We ran rSCAN on Be₂Si₂As₃P (#6) and found that its energy of mixing from BeSiP2 and BeSiAs2 in the Pmn21 structure is 2.094 meV/atom.